Q: What does PW91 give for C49-TiSi₂?
A: The average DOS within approximately ±0.4 eV of the Fermi level is 0.282 states/eV per atom.

Task: estimate the DFT-PBEsol result for a Sb dopant on a Ge site (Sb_Ge) in ordered PdGe₀.₅Si₀.₅ in Pmn2₁, #31 (under -3% of biaxial strain in the (010) plane (on the ordered crystal's own axes), 12.5% Sb).
Answer: average DOS within approximately ±0.4 eV of the Fermi level 0.277 states/eV per atom

Q: What does DFT-PBE give for Au₂CuSn₃(101̄0) surface in P3̄m1, #164 (11.1 Å film)?
A: The average DOS within approximately ±0.2 eV of the Fermi level is 0.453 states/eV per atom.

Q: What does DFT-PBEsol give for ordered Cd₀.₆Zn₀.₄S(010) surface in Cm, #8 (4.0 Å film)?
A: The electron affinity is 3.65 eV.

Task: estimate the DFT (r2SCAN) result for a neutral Co vacancy (V_Co) (site 1 of 2) in LiCo₂ in P6₃/mmc, #194 (36-atom cell, Li-rich) (remark: doubtful: it includes the strain energy of another functional's geometry).
Answer: E_form 1.24 eV

Q: What does DFT-PBEsol give for ordered Sb₂Se₁.₅Te₁.₅(010) surface in C2/m, #12 (4.1 Å film)?
A: The valence band maximum below the vacuum level is 4.87 eV.

Q: What does HSE06@PBE give for ferroelectric LiNbO₃(112̄0) surface in R3c, #161 (5.1 Å film)?
A: The electron affinity is 2.29 eV.
As measured, LiNbO3 (R3c) has an electron affinity of 1.5 eV.

Q: What does MS2 give for a Cl dopant on a Se site (Cl_Se) in umangite (Cu₃Se₂) (25% Cl)?
A: The average DOS within approximately ±0.4 eV of the Fermi level is 0.471 states/eV per atom.